Simulation summary

Formula & System & Theory & Remark & Result \\
\hline
a C dangling bond (backed by three C, a C on a Si site of the top layer) near the interface of SiO2 on the polar faces of 4H-SiC (model 4) & 0.9 Å into the 4H-SiC from interface 1, the Si face, (0001), of 4H-SiC against SiO2, total charge 0, reaction: C-H + H2O → C-OH + H2 & HSE & one path at one site in one model; not checked against measurements & forward reaction barrier 4.83 eV \\
trivalent Si center back-bonded to two Si atoms and one O atom near the Si(001)/SiO$_2$ interface & 1.2 Å into the Si from interface 1, total charge 0, reaction: Si• + NH3 → Si-NH2 + H & RPBE & one path at one site in one model; the released atom ends up bonded, not free; an end point may not be fully relaxed; more than one step, with one saddle converged; not checked against measurements & forward reaction barrier 0.36 eV \\
regular silicon-oxygen bond near the interface of amorphous SiO$_2$ on amorphous InGaZnO$_4$ & 0.1 Å into the amorphous InGaZnO4 from interface 2, total charge 0, reaction: Si-O + H2O → Si-OH + H-O & RPBE & one path at one site in one model; not checked against measurements & forward reaction barrier 1.30 eV \\
regular aluminum-oxygen bond near the interface of amorphous Al$_2$O$_3$ on amorphous In$_3$GaZn$_2$O$_8$ & 2.8 Å into the amorphous Al2O3 from interface 2, total charge 0, reaction: Al-O + H2O → Al-OH + H-O & r²SCAN & one path at one site in one model; the bonds that change differ from those named; may include a change elsewhere in the stack; not checked against measurements & forward reaction barrier 0.50 eV; reverse activation energy 0.17 eV; reaction energy 0.33 eV \\
As DB [one Al, one Ga, one In back-bonded] near the Al₂O₃/As-terminated In₀.₅Ga₀.₅As(001) interface & 1.1 Å into the In0.5Ga0.5As from interface 1, the upper As-terminated (001) face of In0.5Ga0.5As against Al2O3, total charge 0, reaction: As• + H2 → As-H + H & HISS & one path at one site in one model; the released atom ends up bonded, not free; more than one step, with one saddle converged; not checked against measurements & forward reaction barrier 0.91 eV; reverse activation energy 1.29 eV \\
a Si dangling bond (backed by two O and one Ge) near the interface of SiO2 on Ge(001) & 1.1 Å into the amorphous SiO2 from interface 2, total charge +1, reaction: Si-H + H on an anion → bare Si + H2 & r²SCAN & one path at one site in one model; the bonds that change differ from those named; the reactants have a lower arrangement; the same calculation in HSE06 missed its lab check & forward reaction barrier 0.51 eV; reaction energy -0.73 eV \\
a-HfO$_2$/a-SiO$_2$ interface with a nearby oxygen vacancy & 5.5 Å into the amorphous HfO2 from interface 1, total charge 0, reaction: the O vacancy + H2 → 2 H on its cations & RPBE & one path at one site in one model; not checked against measurements & forward reaction barrier 0.06 eV; reverse activation energy 2.09 eV; reaction energy -2.03 eV \\
a-HfO$_2$/a-InGa$_3$Zn$_2$O$_8$ interface with a nearby oxygen vacancy & 6.3 Å into the amorphous InGa3Zn2O8 from interface 1, total charge 0, reaction: the O vacancy + H2 → 2 H on its cations & r2SCAN+rVV10 & one path at one site in one model; an end point may not be fully relaxed; not checked against measurements & forward reaction barrier 0.59 eV; reverse activation energy 1.12 eV; reaction energy -0.53 eV \\